Simulation summary

Q: What does r²SCAN give for monoclinic Ge2NiPt in P21/c (uniaxially strained by -3.6% along [001]) (remark: doubtful)?
A: The strain energy per atom is 10.32 meV per atom.

Q: What does PBE give for Pb2SnTiO6 in I4/m (+1% biaxial strain in the (100) plane)?
A: The strain energy per atom is 1.995 meV per atom and the mean in-plane stress σ∥ (positive = tensile) is 2.619 GPa.

Task: estimate the PBE result for trigonal AsGaIn2N2 in P3m1 (uniaxially strained by -2% along [0001]).
Answer: strain energy per atom 3.256 meV per atom and axial stress under uniaxial loading (tensile positive) -2.724 GPa

Q: What does PET-OMAD-S (machine-learned potential) give for trigonal Ge7Sn in P3m1 (+1% isotropic strain within the (0001) plane)?
A: The strain energy per atom is 1.941 meV per atom and the mean in-plane stress σ∥ (positive = tensile) is 1.252 GPa.

Task: estimate the PET-OMat-S (machine-learned potential) result for MnFeNi2 in Cmmm (+2.4% biaxial strain in the (100) plane, other dimensions held).
Answer: strain energy per atom 13.13 meV per atom and mean in-plane stress σ∥ (positive = tensile) 7.474 GPa

Task: estimate the vdW-DF2 result for body-centered tetragonal OZn (uniaxially strained by -2.25% along [100]).
Answer: strain energy per atom 1.725 meV per atom and axial stress under uniaxial loading (tensile positive) -1.559 GPa

Task: estimate the PBE+D3(BJ) result for monoclinic Cl4MgZn in C2/m (+2.4% isotropic strain within the (100) plane).
Answer: strain energy per atom 6.275 meV per atom and mean in-plane stress σ∥ (positive = tensile) 2.024 GPa

Task: estimate the PET-OMat-S (machine-learned potential) result for rhombohedral Sb (+2.4% isotropic strain within the (0001) plane).
Answer: strain energy per atom 9.359 meV per atom and mean in-plane stress σ∥ (positive = tensile) 1.922 GPa